First-principles data

We ran PET-OMAD-S (machine-learned potential) on the (110) surface of rock-salt TaC [Fm-3m] (4.7 Å film) and found that its surface energy is 3.58 J/m². As measured, TaC (phase not stated) has a mean surface energy of 1.29 J/m² (1373 K).